Calculated properties

r2SCAN predicts that a (11-20)-oriented surface of YGa3Al2 (P-3m1) (9.0 Å thick layer) has a γ_surf of 1.0 J/m2.